Simulation summary

MS2 gives Sc3Sn5 (space group #189) (remark: doubtful: it includes the strain energy of another functional's geometry) a formation energy of -0.47 eV per atom.
TASK gives MgYO4 (space group #8) a theoretical band gap of 0.00 eV.
hybrid DFT (HSE06) predicts that Zr2TiN2 (space group #12) has a density of states within about 0.2 eV of the Fermi level of 0.267 states/eV per atom.
HISS+SOC gives the (11-20) facet of Mg2Pb3S3Se2 (space group #160) (film 8.1 angstroms in thickness) (remark: doubtful: the cells may differ in a second way, such as a distortion that only some of them made, so their differences needn't come from the stated change) an electron affinity of 3.33 eV.
HISS gives the (110) facet of NaBi3O4Br2 (space group #38) (film 5.9 angstroms in thickness) an electron affinity of 2.32 eV.
r²SCAN+SOC predicts that the point defect Nb_Ta (site 1 of 2) in Ta4AlB10 (space group #191) (with 8.33% niobium) has a density of states within about 0.4 eV of the Fermi level of 0.243 states/eV per atom.
hybrid DFT (HSE06) gives the (100) facet of In3AsSSe2 (space group #31) (film 6.2 angstroms in thickness) a theoretical band gap of 1.94 eV.
HISS gives the neutral point defect W_Ir (site 3 of 4) in W2Ir9Pt (space group #123) (48-site supercell) a density of states within about 0.4 eV of the Fermi level of 0.414 states/eV per atom.
vdW-DF2 gives Bi substituting for Se (site 1 of 2) in MgGaAlSe2Te2 (space group P1) (1 in 10) a net spin moment of the cell of 1 μB and a largest spin moment on one atom of 0.312 μB.
DFT (r2SCAN) gives the (11-20) facet of MgScIr2Ga2 (space group #164) (film 6.5 angstroms in thickness) a work function of 4.47 eV.
TM predicts that the neutral point defect Pb_Sn (site 1 of 2) in PbSnSe2 (space group #2) (24-atom cell, μ_i = μ_i(pure element)) (remark: doubtful: it includes the strain energy of another functional's geometry) has a formation energy of -0.17 eV.
HISS gives the neutral point defect Ti_Mo in TiMoMn4 (space group #216) (24-site supercell) a density of states within about 0.4 eV of the Fermi level of 0.714 states/eV per atom.